DFT results

At the HSE06 ΔSCF on r2SCAN+rVV10 geometries level, a Br atom (in Br3Hf; bonded to Hf, and to Hf of the surface; Br-Hf 2.75 Å, Br-surface Hf 2.88 Å) of the adsorbed product of the step O-H* + HfBr4 → O-HfBr3* + HBr on hydroxylated monoclinic HfO2(-111), with 2.3 terminal OH and 2.3 bridging OH per nm² (coverage 0.76 per nm²) (remark: its lab check passed, but had no case like this; the product may have lower forms) shows a core-level Br 3d5/2 binding energy (from the vacuum level of the adsorbate-free surface, calibrated to one measured line) of 73.75 eV.
According to RPBE ΔSCF on r2SCAN+rVV10 geometries, a Br atom (bonded to 3 Ru of the surface) of reacted HBr (split into Br (on Ru) and H (on Ru)) on Ru(0001), with a quarter layer of O in hcp hollows (2×2) (coverage 0.99 per nm²) (remark: other products may be lower) has a core-level Br 3d5/2 binding energy (from the Fermi level, calibrated to one measured line) of 69.21 eV.
According to PBEsol ΔSCF on r2SCAN+rVV10 geometries, a Br atom (no bond to the surface; accepting 3 H bonds from O) of reacted HBr (split into Br (with no bond to the surface) and H (on O)) on hydroxylated α-Al2O3(0001), with 15.3 bridging OH per nm² (coverage 0.73 per nm²) (remark: its lab check passed, but had no case like this; other products may be lower) has a core-level Br 3d5/2 binding energy (from the vacuum level of the adsorbate-free surface, calibrated to one measured line) of 72.23 eV.
According to PBEsol ΔSCF on r2SCAN+rVV10 geometries, a Br atom (bonded to Br, and to N of the surface; accepting an H bond from N) of intact adsorbed Br2 on Si3N4(0001) (β phase, NH2: 6.0 nm⁻², NH: 6.0 nm⁻²) (θ = 0.67 nm⁻²) (remark: its lab check passed, but had no case like this; less sure, as electrons probably drifted into a level that the hole pulls down) has a core-level Br 3d5/2 binding energy (from the vacuum level of the adsorbate-free surface, calibrated to one measured line) of 73.76 eV.